GeSn$_{2}$ (P3m1), uniaxial [0001] strain of +4.5%, laterally clamped by HSE06 -> calculated band gap 0.00 eV
ordered Cd$_{0.5}$Zn$_{1.5}$AuAg$_{3}$ (C2/m) by HSE06 -> calculated band gap 0.00 eV